In on P's site near the interface of pseudomorphic In0.5Ga0.5As on InP(001), 2.1 Å into the InP from interface 1, at a site bonded to 4 In by TASK (remark: one site in one model; the same calculation in HSE06 missed its lab check) => transition level above valence band of In0.5Ga0.5As (+1/0) 0.05 eV, transition level above valence band of In0.5Ga0.5As (0/-1) 0.40 eV
an As vacancy near the interface of pseudomorphic In0.5Al0.5As on In0.5Ga0.5As(001), 5.1 Å into the In0.5Al0.5As from interface 1, at a site bonded to 2 Al + 2 In by HSE06 (remark: one site in one model; one charge is only metastable; this method missed its lab check) => transition level above valence band of In0.5Ga0.5As (+1/0) 0.84 eV, transition level below conduction band of In0.5Ga0.5As (+1/0) -0.32 eV, transition level above valence band of In0.5Al0.5As (+1/0) 1.06 eV, transition level below conduction band of In0.5Al0.5As (+1/0) 0.27 eV, transition level above valence band of In0.5Ga0.5As (+1/-1) 0.75 eV, transition level below conduction band of In0.5Ga0.5As (+1/-1) -0.23 eV
Ga dangling bond with As, As, O back bonds plus an extra Cl, near the interface of Al2O3 and cation-terminated In0.5Ga0.5As(001), depth 0.3 Å in In0.5Ga0.5As from interface 2, between its lower cation-terminated (001) face and Al2O3 by HSE06 (remark: one site in one model; one charge is only metastable; a lower structure may be missing; the passivant also bonds to other atoms; this method missed its lab check) => transition level above valence band of In0.5Ga0.5As (0/-2) 1.27 eV